First-principles data

Crystal, Symmetry, System, Functional, Result
Ta3Te2, "I4/mmm, tetragonal", -, r2SCAN+D3(BJ), a-axis lattice constant 3.469 Å; unit cell dimension c 18.38 Å; crystallographic density D_x 11.99 g/cm^3; mean nearest-neighbour distance 2.876 Å; avg. interlayer spacing 9.188 Å
Al4TaHf, "F-43m, cubic", "Sc_Hf, substituted fraction x = 1/4", DFT-r2SCAN, a-axis lattice constant 7.317 Å; average distance from the dopant site to its 16 nearest neighbors 3.083 Å; atomic volume change ΔΩ/Ω_0 0.472 %